First-principles data

With optB86b-vdW, we obtain for HfZrV2Si4 (Pmmm, no. 47) (lattice fixed to that of HfZrTi2Si4) a DOS within ~0.2 eV of E_F of 0.673 states/eV per atom.

With DFT (PBEsol), we obtain for MoPtNiAl3 (Amm2, no. 38) (+2.4% strain applied along the [100] axis) a DOS within ~0.2 eV of E_F of 0.600 states/eV per atom, a strain energy of 2.145 meV atom⁻¹ and a stress along the uniaxial loading direction (positive for tension) of 2.690 GPa.